formula & method & remark & result \\
\hline
reaction RuCp(CO)2* → Ru(CO)2* + (Cp)* on Ru(10-15) & harmonic transition-state theory on rev-vdW-DF2 & this method missed its lab check on barriers & log10 of the forward rate constant in s⁻¹ (200 °C) 8.5; log10 of the forward rate constant in s⁻¹ (300 °C) 9.2; log10 of the forward rate constant in s⁻¹ (400 °C) 9.7; log10 of the backward rate constant in s⁻¹ (300 °C, per site at unit coverages) 6.9 \\
O* + NH* → N* + OH* on Mo(111) & harmonic transition-state theory on optB88-vdW//rev-vdW-DF2 & the same calculation in rev-vdW-DF2 missed its lab check on barriers & log10 of the forward rate constant in s⁻¹ (200 °C, per site at unit coverages) 7.7; log10 of the forward rate constant in s⁻¹ (300 °C, per site at unit coverages) 8.6; log10 of the forward rate constant in s⁻¹ (400 °C, per site at unit coverages) 9.3; log10 of the backward rate constant in s⁻¹ (300 °C, per site at unit coverages) 10.2 \\
the reaction cyclo[CCH2CH2CH(O)CHCH2CH2CH]* + O* → cyclo[CCH(O)CH2CH2CCHCH2CH2]* + OH* on Rh(111) & harmonic transition-state theory on RPBE//rev-vdW-DF2 & - & log10 of the forward rate constant in s⁻¹ (200 °C, per site at unit coverages) 1.5; log10 of the forward rate constant in s⁻¹ (300 °C, per site at unit coverages) 3.6; log10 of the forward rate constant in s⁻¹ (400 °C, per site at unit coverages) 5.1; log10 of the backward rate constant in s⁻¹ (300 °C, per site at unit coverages) 3.0 \\